{"formula": "a free-standing (101) film of 4 cation layers cut from polar orthorhombic (Pca21) HfO2", "case": "polar axis c, 1×2 cell, with 1 × (O²⁻ added on the positive face and O²⁻ taken off on the negative face) per 73 Å² cell", "xc": "PBEsol on r2SCAN+rVV10 geometries", "remark": "not checked against measurements; the bare film is only metastable; it may have no barrier to the lower form; only metastable", "energy change from the bare film (per pair of charges put on the faces, negative if favorable) [eV]": -0.580}